Calculated properties

r2SCAN gives tetragonal Al2InScN4 (space group P4/mmm) an elastic constant C33 of 370.2 GPa, an elastic constant C44 of 202.2 GPa, a Poisson's ratio (Hill average) of 0.215, a longitudinal speed of sound in a polycrystal of 9.020 km/s, a transverse speed of sound in a polycrystal of 5.432 km/s and an elastic Debye temperature of 820.0 K. PBEsol gives LiZnAlF6 (space group P312) an elastic constant C33 of 145.8 GPa, an elastic constant C44 of 51.96 GPa, a transverse speed of sound in a polycrystal of 3.485 km/s and an elastic Debye temperature of 536.1 K. PBEsol gives trigonal TiCe2O6 (space group P-3m1) an elastic constant C33 of 283.0 GPa, an elastic constant C44 of 116.4 GPa, a Poisson's ratio (Hill average) of 0.321, a longitudinal speed of sound in a polycrystal of 6.844 km/s, a transverse speed of sound in a polycrystal of 3.516 km/s and an elastic Debye temperature of 515.2 K. PBE gives tetragonal ordered Hf0.5Zr0.5O2 (space group P-4m2) (at 20 GPa) an elastic constant C33 of 458.6 GPa, an elastic constant C44 of 63.61 GPa, a Poisson's ratio (Hill average) of 0.324, a longitudinal speed of sound in a polycrystal of 6.879 km/s, a transverse speed of sound in a polycrystal of 3.509 km/s and an elastic Debye temperature of 536.6 K. PBEsol gives hexagonal W5Ge3 (space group P6_3/mcm) an elastic constant C33 of 419.2 GPa, an elastic constant C44 of 69.32 GPa, a Poisson's ratio (Hill average) of 0.347, a longitudinal speed of sound in a polycrystal of 4.855 km/s, a transverse speed of sound in a polycrystal of 2.350 km/s and an elastic Debye temperature of 318.1 K. PBE gives trigonal ordered In0.5Ga0.5P (space group P3m1) an elastic constant C33 of 146.2 GPa, an elastic constant C44 of 31.61 GPa, a Poisson's ratio (Hill average) of 0.257, a Vickers hardness (empirical estimate) of 5.722 GPa, a longitudinal speed of sound in a polycrystal of 5.168 km/s and a transverse speed of sound in a polycrystal of 2.957 km/s. r2SCAN gives CaAl2Si2-type BaCd2As2 (space group P-3m1) an elastic constant C33 of 87.86 GPa, an elastic constant C44 of 26.18 GPa, a Poisson's ratio (Hill average) of 0.255, a longitudinal speed of sound in a polycrystal of 3.843 km/s, a transverse speed of sound in a polycrystal of 2.205 km/s and an elastic Debye temperature of 240.8 K. PBE gives Cd2MgS2Se (space group P3m1) an elastic constant C33 of 85.05 GPa, an elastic constant C44 of 14.54 GPa, a Poisson's ratio (Hill average) of 0.349, a longitudinal speed of sound in a polycrystal of 4.212 km/s, a transverse speed of sound in a polycrystal of 2.030 km/s and an elastic Debye temperature of 228.7 K. PBE predicts that InGaN2 (space group R-3m) has an elastic constant C33 of 381.0 GPa, an elastic constant C44 of 95.54 GPa, a Poisson's ratio (Hill average) of 0.360, a longitudinal speed of sound in a polycrystal of 5.702 km/s, a transverse speed of sound in a polycrystal of 2.664 km/s and an elastic Debye temperature of 396.9 K. LDA gives hexagonal TaMoS4 (space group P-6m2) an elastic constant C33 of 77.75 GPa, an elastic constant C44 of 16.94 GPa and a Poisson's ratio (Hill average) of 0.247. PBE+U predicts that Pb2CuO2Br (space group R-3m) has an elastic constant C33 of 96.81 GPa, an elastic constant C44 of 6.64 GPa, a Poisson's ratio (Hill average) of 0.416, a longitudinal speed of sound in a polycrystal of 3.187 km/s, a transverse speed of sound in a polycrystal of 1.206 km/s and an elastic Debye temperature of 142.8 K. PBEsol gives trigonal Al2InN3 (space group P3m1) an elastic constant C33 of 380.4 GPa, an elastic constant C44 of 68.88 GPa, a Poisson's ratio (Hill average) of 0.288, a Vickers hardness (empirical estimate) of 12.87 GPa, a longitudinal speed of sound in a polycrystal of 7.701 km/s and a transverse speed of sound in a polycrystal of 4.198 km/s.